Calculated properties

As measured, SrSO4 (Pnma) has a formation enthalpy of -1453.1 kJ/mol (298 K). At the DFT (PBE) level, tetragonal SrSO4 in I41/a shows a formation energy of -2.17 eV/atom. According to r2SCAN meta-GGA, rhombohedral Na2FeIO6 in R3 has a formation energy of -1.25 eV/atom.